1. Pd8Ga2P (No. 12): r2SCAN shear modulus 42 GPa, Young's modulus 115 GPa
2. Ta5Ga2C3 (No. 166): r2SCAN shear modulus 142 GPa, Young's modulus 354 GPa
3. TiTaB3 (Cmcm): r2SCAN shear modulus 245 GPa, Young's modulus 568 GPa
4. CdSe (Fm-3m): r2SCAN shear modulus 34 GPa, Young's modulus 87 GPa [observed: CdSe (P63mc): shear modulus = 15.3 GPa, Young's modulus = 50 GPa]
5. ZrTiPd (No. 38): r²SCAN+rVV10 shear modulus 48 GPa, Young's modulus 128 GPa
6. CaLu2O4 (No. 62): PBEsol shear modulus 72 GPa, Young's modulus 179 GPa
7. Pd3S8 (R-3): r²SCAN+rVV10 shear modulus 24 GPa, Young's modulus 64 GPa
8. YNiCuSi2 (No. 119): r2SCAN shear modulus 78 GPa, Young's modulus 196 GPa
9. BaFeTeO6 (P312): r²SCAN+U shear modulus 39 GPa, Young's modulus 104 GPa
10. Cu2Al2Te3Se (C2): r2SCAN shear modulus 28 GPa, Young's modulus 73 GPa
11. Hf4TaRu5 (No. 123): r2SCAN shear modulus 99 GPa, Young's modulus 259 GPa
12. Sr5In2Bi6 (Pbam): r²SCAN+rVV10 shear modulus 21 GPa, Young's modulus 52 GPa